Sc8Ca2N9 [R-3m], (0001) surface by r²SCAN => workfunction 4.02 eV
Zr10Sc7Li4N19 [P3m1] by r²SCAN => K_0 201 GPa
GaSe [C2/m] by r2SCAN+rVV10 => ΔH_f -0.66 eV per atom [measured: GaSe (phase not stated): formation enthalpy -146.4 kJ/mol (298 K)]
Ta2Ti24O53 [C2] by r2SCAN+U => atomic volume 11.4 Å3/atom
ZnIr2Y2 [Immm], (100) surface by r²SCAN (remark: on (100), C next to Y, H to Ir and Y) => r2SCAN activation energy for CH4 dissociation from the gas phase 0.83 eV, ΔE‡_diss(CH4*, r²SCAN) 0.97 eV, r2SCAN saddle-point energy for CH4 dissociation 0.83 eV
HfCoSn [F-43m] by r²SCAN => mass density 10.38 g/cm^3, energy above the convex hull of competing phases 38 meV per atom, energy of cohesion 5.14 eV per atom, electronic density of states at the Fermi level N(E_F) 1.24 per eV per atom
NiSe (nickel selenide) [Cmcm] by LDA => ΔH_f -0.29 eV per atom [measured: NiSe (phase not stated): formation enthalpy -14.1 kcal/mol, or -0.306 eV/atom (298 K)]
CsTaS2 [P63/mmc] by r2SCAN+rVV10 => mass density 7.15 g/cm^3, energy above the convex hull of competing phases 135 meV per atom, energy of cohesion 5.08 eV per atom, electronic density of states at the Fermi level N(E_F) 0.04 per eV per atom
In17CmAs6Se36 [P1] by r2SCAN+rVV10 => mass density 5.53 g/cm^3, energy above the convex hull of competing phases 44 meV per atom, energy of cohesion 3.30 eV per atom
LuCs2F5 [Cmcm] by r²SCAN => atomic volume 24.2 Å3/atom
Cu3Ir5Sc8Ba2 [I4/mmm] by r²SCAN => theoretical E_gap 0.00 eV
InMgF3 [Pm-3m] by r²SCAN => mass density 4.82 g/cm^3, energy above the convex hull of competing phases 95 meV per atom, energy of cohesion 4.30 eV per atom